Simulation summary

At the LDA level, the MnFeGaAs (001) surface (P21) (14.0 Å film) (remark: doubtful: it includes the strain energy of another functional's geometry) shows a surface energy of 1.90 J/m2.
At the GGA-PBE level, the gallium antimonide (110) surface (8.8 Å film) shows a surface energy of 0.44 J/m2.
At the PET-OMat-S (machine-learned potential) level, the TiVSi4 (010) surface (Amm2) (3.5 Å film) shows a surface energy of 1.95 J/m2.
At the PET-OMAD-S (machine-learned potential) level, the chalcopyrite cadmium silicon arsenide (110) surface (6.3 Å film) shows a surface energy of 0.61 J/m2.
According to r²SCAN, the (001) face of low cristobalite (silica) (8.9 Å film) (remark: doubtful: it includes the strain energy of another functional's geometry) has a surface energy of 2.15 J/m2. When SiO2 (amorphous) is measured, the mean surface energy is 0.26 J/m² (296 K, total surface energy (enthalpy), heat of solution).
At the SevenNet-0 (machine-learned potential) level, the (110) surface of Co3NiB2 (Fmm2) (5.4 Å film) shows a surface energy of 2.20 J/m2.
At the GGA-PBEsol level, the (010) surface of Li2TiO3 (C2/c) (12.8 Å film) shows a surface energy of 2.11 J/m2.
At the r²SCAN level, the chalcopyrite copper indium diselenide (110) surface (I-42d) (4.1 Å film) (remark: doubtful: it includes the strain energy of another functional's geometry) shows a surface energy of 0.36 J/m2.
At the GGA-PBEsol level, the HfTa3 (010) surface (Cmmm) (11.8 Å film) shows a surface energy of 2.23 J/m2.
At the GGA-PBEsol level, the Ta3Mo2 (010) surface (Fmmm) (4.6 Å film) shows a surface energy of 2.81 J/m2.
According to GGA-PBE, the (100) surface of PbPd2As2 (P4/nmm) (8.8 Å film) has a surface energy of 0.51 J/m2.
According to r²SCAN, the (100) surface of LaAgSb2 (P4/nmm) (4.4 Å film) (remark: doubtful: it includes the strain energy of another functional's geometry) has a surface energy of 0.82 J/m2.
According to PET-OMAD-S (machine-learned potential), the (010) surface of TlGaAlP3 (Imm2) (6.0 Å film) has a surface energy of 0.81 J/m2.
According to MACE-MPA-0 (machine-learned potential), the W3Mo2Si10 (001) surface (Fmmm) (11.3 Å film) has a surface energy of 2.16 J/m2.
At the PET-OMat-S (machine-learned potential) level, the AuCrO2 (11-20) surface (R-3m) (7.6 Å film) shows a surface energy of 1.26 J/m2.
At the GGA-PBEsol level, the L12 Cu3Au (111) surface (Pm-3m) (6.4 Å film) shows a surface energy of 1.42 J/m2.